DFT results

compound	space group	case	functional	remark	result
Sn2Ge3SiN8	C2/m, monoclinic	+1.6% strain along the [100] axis, no transverse cell relaxation	PBEsol	-	E_strain 3.606 meV per atom; uniaxial normal stress (compression negative) 6.942 GPa
MgPbS2	Pmmn, orthorhombic	+2% strain along the [100] axis, no transverse cell relaxation	PBEsol	-	E_strain 2.989 meV per atom; uniaxial normal stress (compression negative) 2.238 GPa
α-Rh2O3	-	(10-10)-plane biaxial strain: +0.5%	PBEsol	-	atomic volume 10.6 A^3/atom
ZrPtSi	F-43m	-	r2SCAN	without LO-TO splitting	ω_max(Γ) 264 cm⁻¹
Cs2PdI6	I4/mmm, tetragonal	-	HSE03	-	calculated band gap 1.11 eV
PbHgBr4	-	nanosheet, using the CdHgBr4 cell parameters	HSE06@PBE	-	calculated direct gap Eg,dir 3.263 eV
HfV3O8	P-4m2, tetragonal	-	CHGNet 0.3.0 (machine-learned potential)	-	frequency of the lowest Γ-point optical mode (negative values denote imaginary frequencies) -162.5 cm⁻¹
K2TeCl6	Fm-3m, cubic	using the Tl2TeCl6 cell parameters	LDA	-	GH 10.79 GPa; Young's modulus E in the Hill approximation 28.42 GPa; second-order elastic constant C11 36.77 GPa; second-order elastic constant C12 20.43 GPa; second-order elastic constant C44 13.00 GPa